Zr$_4$InC$_2$Se (#187), V$_\text{In}^{×}$, 32-atom cell, from the pure elements by r2SCAN meta-GGA -> formation energy E$_f$ 2.84 eV
Zn2SSe (Pm), Sb substituting for S (site 1 of 3), 1 in 6 by SevenNet-0 (machine-learned potential) -> substitutional energy 2.12 eV
NiAu$_4$Zn$_3$ (#123), (110) surface, 11.1 Å film by DFT (PBEsol) -> γ$_{surf}$ 1.08 J m-2
La$_2$BiS (#166), Se$_\text{S}$, 25% Se by r2SCAN+SOC -> electronic density of states near the Fermi level (within about 0.4 eV) 0.466 states/eV per atom